{"formula": "HfIrSi", "sg": "Pnma", "xc": "isotropic Eliashberg theory in PBEsol", "isotropic Eliashberg Tc [K]": 4.2, "experimental value": "superconducting temperature = 3.5 K (C37 (Co2Si type))"}
{"formula": "KSn2Sb2", "sg": "R-3m", "xc": "isotropic Eliashberg theory in PBEsol", "isotropic Eliashberg Tc [K]": 2.5}
{"formula": "AcAu5In", "sg": "I-4m2", "xc": "isotropic Eliashberg theory in PBEsol", "isotropic Eliashberg Tc [K]": 0.5}
{"formula": "Ni3InN", "sg": "Pm-3m", "xc": "isotropic Eliashberg theory in PBEsol", "isotropic Eliashberg Tc [K]": 0.0}
{"formula": "ordered Ba0.25Sr0.5Ca0.25", "sg": "P4/mmm", "xc": "isotropic Eliashberg theory in PBEsol", "isotropic Eliashberg Tc [K]": 0.0}
{"formula": "Ag3Ga", "sg": "Pmmn", "xc": "isotropic Eliashberg theory in r2SCAN", "isotropic Eliashberg Tc [K]": 0.6}
{"formula": "Zr2TcH2", "sg": "I4/mmm", "xc": "isotropic Eliashberg theory in r2SCAN", "isotropic Eliashberg Tc [K]": 0.4}
{"formula": "Ba5Ga", "sg": "P4/mmm", "xc": "isotropic Eliashberg theory in PBEsol", "isotropic Eliashberg Tc [K]": 2.5}
{"formula": "Zr3Nb4Zn", "sg": "P4/mmm", "xc": "isotropic Eliashberg theory in PBEsol", "isotropic Eliashberg Tc [K]": 8.7}
{"formula": "CuCd", "sg": "Pm-3m", "xc": "isotropic Eliashberg theory in PBEsol", "isotropic Eliashberg Tc [K]": 0.0}
{"formula": "RuSn2", "sg": "I4/mcm", "xc": "isotropic Eliashberg theory in PBEsol", "isotropic Eliashberg Tc [K]": 1.8}
{"formula": "TaTc", "sg": "Pm-3m", "xc": "isotropic Eliashberg theory in PBEsol", "isotropic Eliashberg Tc [K]": 0.0}
{"formula": "Cs2AgPbBr2Cl4", "sg": "I4/mmm", "xc": "isotropic Eliashberg theory in r2SCAN", "isotropic Eliashberg Tc [K]": 0.2}
{"formula": "Li2PdSi2", "sg": "I41/amd", "xc": "isotropic Eliashberg theory in PBEsol", "isotropic Eliashberg Tc [K]": 0.6}
{"formula": "ZrAl2Si", "sg": "I4/mmm", "xc": "isotropic Eliashberg theory in PBEsol", "isotropic Eliashberg Tc [K]": 2.6}
{"formula": "TaWSe2S2", "sg": "P-6m2", "xc": "isotropic Eliashberg theory in PBEsol", "isotropic Eliashberg Tc [K]": 8.0}